Computed values

* Ni in Fm-3m, adsorbed atomic S on the (111) surface, non-reconstructed (332) vicinal, 11.3 Å terraces separated by close-packed type-B steps with triangular microfacets, S at 7.3 Å intervals along the step, each binding 1 step-bottom, 2 step-edge and 2 terrace Ni: RPBE on rescaled PBEsol geometries S magnetic moment 0.0 Bohr magnetons